Computed values

Q: What does DFT (r2SCAN) give for Sc₂MnH₆ in No. 225 (remark: without scattering by electrons or spins; metallic, and in good metals electrons carry most of the heat; the lattice part leaves out scattering by electrons, so may be too high)?
A: The r2SCAN-BTE κl ∥ a at 300 K is 22.84 W/mK, the lattice thermal conductivity along the b axis at 300 K (BTE, r2SCAN) is 22.84 W/mK, the c-axis phonon thermal conductivity κph at T = 300 K (Boltzmann transport equation, r²SCAN meta-GGA) is 22.84 W/mK, the mean κ_lat at 300 K with no phonon–isotope scattering (r2SCAN phonon BTE) is 22.84 W/mK and the lattice thermal conductivity along the most conductive direction at 300 K (BTE, r2SCAN) is 22.84 W/mK.

Q: What does r2SCAN+rVV10 give for NbSe₄ in No. 2 (remark: without scattering by electrons)?
A: The r2SCAN-BTE κl ∥ a at 300 K is 1.52 W/mK, the lattice thermal conductivity along the b axis at 300 K (BTE, r2SCAN) is 1.72 W/mK, the c-axis phonon thermal conductivity κph at T = 300 K (Boltzmann transport equation, r²SCAN meta-GGA) is 12.35 W/mK, the mean κ_lat at 300 K with no phonon–isotope scattering (r2SCAN phonon BTE) is 5.11 W/mK and the lattice thermal conductivity along the most conductive direction at 300 K (BTE, r2SCAN) is 12.35 W/mK.